First-principles data

r2SCAN run on ordered CGe0.5Si2.5 in Pmm2 finished: formation energy per atom = 0.18 eV/atom
rSCAN run on copper zinc lead sulfide Cu2ZnPbS4 in I-42m (remark: doubtful: it includes the strain energy of another functional's geometry) finished: formation energy per atom = -0.48 eV/atom
SevenNet-0 (machine-learned potential) run on NbZr2TiN2 in Amm2 finished: formation energy per atom = -1.15 eV/atom
PBEsol run on BeZnGe2P2As2 in P1 finished: formation energy per atom = -0.18 eV/atom
BEEF-vdW run on cadmium titanium bromide CdTiBr6 in R-3 finished: formation energy per atom = -1.16 eV/atom
r2SCAN run on In10PN in P2/m finished: formation energy per atom = 0.06 eV/atom
r2SCAN run on InHgBi2P2 in Pm finished: formation energy per atom = 0.12 eV/atom
rev-vdW-DF2 run on silver tin antimonide AgSn2Sb in R3m (remark: doubtful: it includes the strain energy of another functional's geometry) finished: formation energy per atom = 0.08 eV/atom
PBEsol run on intermetallic CuRh2Al in Fm-3m finished: formation energy per atom = -0.52 eV/atom
r2SCAN run on tin tungsten oxide SnWO5 in Cm finished: formation energy per atom = -1.96 eV/atom
PET-OMat-S (machine-learned potential) run on SrCdIn in C2/m finished: formation energy per atom = -0.43 eV/atom
PET-OMAD-S (machine-learned potential) run on B7NP6 in I-4m2 finished: formation energy per atom = -0.38 eV/atom
PET-OMat-S+D3(BJ) (machine-learned potential) run on Hg4S2SeTe in P3m1 finished: formation energy per atom = -0.13 eV/atom
r²SCAN-L run on Ag3Si in P63/mmc finished: formation energy per atom = 0.24 eV/atom
PBEsol run on silver rhodium copper silicide AgRhCuSi in F-43m finished: formation energy per atom = -0.14 eV/atom
LDA run on intermetallic Zr2Al in P-62m finished: formation energy per atom = -0.25 eV/atom
HSE06 run on WC-type ZrSe in P-6m2 finished: formation energy per atom = -1.58 eV/atom
PBEsol run on lanthanum copper oxide La4Cu2O in I4/mmm finished: formation energy per atom = -0.84 eV/atom
optPBE-vdW run on cadmium mercury zinc selenide Cd3HgZn2Se6 in Cm finished: formation energy per atom = -0.55 eV/atom
PET-OMat-S (machine-learned potential) run on AuGeAs in R3m finished: formation energy per atom = -0.03 eV/atom
rev-vdW-DF2 run on intermetallic Pt2Pd3 in I4/mmm (remark: doubtful: it includes the strain energy of another functional's geometry) finished: formation energy per atom = -0.02 eV/atom
r2SCAN run on AgAs3 in R-3m finished: formation energy per atom = 0.20 eV/atom
r2SCAN run on ordered BaTe0.75S0.25 in Pm-3m finished: formation energy per atom = -2.14 eV/atom
SCAN run on ordered In0.25Ga0.5Al0.25Sb0.5As0.5 in Amm2 (remark: doubtful: it includes the strain energy of another functional's geometry) finished: formation energy per atom = -0.25 eV/atom